Within MACE-MPA-0 (machine-learned potential), IrRh2Sn (I4/mmm) (+3.6% uniaxial strain along [001]) is found to have an E$_{strain}$ of 11.45 meV/atom and a uniaxial normal stress (compression negative) of 6.801 GPa.